{"compound": "an O vacancy near the interface of amorphous La2O3 on amorphous HfO2", "system": "3.5 Å into the amorphous La2O3 from interface 1, at a site bonded to 4 La", "method": "HSE06", "remark": "one site in one model; a metastable level; the glass itself may hold the carrier; includes a wider rearrangement of the stack; not converged with the cell's size; this method missed its lab check; includes rebonding", "vertical CTL (+1 → 0) referenced to the VBM of a-La₂O₃ [eV]": 4.80, "E(q = 0, geometry of q = +1) − E(q = 0, relaxed geometry) [eV]": 0.85, "vertical CTL (0 → +1) referenced to the VBM of a-La₂O₃ [eV]": 3.21, "E(q = +1, geometry of q = 0) − E(q = +1, relaxed geometry) [eV]": 0.74, "total mass-weighted displacement, +1/0 [amu^½ Å]": 4.0}
{"compound": "vacant O site near the boundary between non-crystalline La₂O₃ and non-crystalline SiO₂", "system": "6.0 Å into the amorphous SiO2 from interface 1, at a site bonded to 2 Si", "method": "HSE06", "remark": "one site in one model; a metastable level; this method missed its lab check", "vertical CTL (-2 → -1) referenced to the VBM of a-La₂O₃ [eV]": 2.94, "E(q = -1, geometry of q = -2) − E(q = -1, relaxed geometry) [eV]": 1.37, "total mass-weighted displacement, -1/-2 [amu^½ Å]": 3.2}